1. SnSc$_2$GeO$_5$ in P3m1: rev-vdW-DF2 reflectance at 589 nm 23.97 %, refractive index n (λ = 589 nm) 2.764, imaginary refractive index (589 nm) 0.612, refractive index n (λ = 193 nm) 1.944, imaginary refractive index (193 nm) 1.931